DFT results

compound, case, theory, remark, shortest B–O interatomic distance involving the solute [Å], shortest B–Ir interatomic distance involving the solute [Å], QTAIM charge of the B solute [e], volume of the Voronoi polyhedron around the B solute [Å3]
interstitial B at the metastable form of the coincidence interface of IrAl(110) with O-terminated α-quartz SiO2(0001), "ground-state solute site, one solute per 1.27 nm² of interface, lattice-matched at 10:6 surface cells with a 0° twist, SiO2 strained by 1.4% and -0.6%", r2SCAN, "an idealized interface, with no sites tried inside the SiO2; the partner has distorted; the clean interface may be only metastable; the host has moments that may be an artifact", 1.43, 1.97, 0.81, 10.8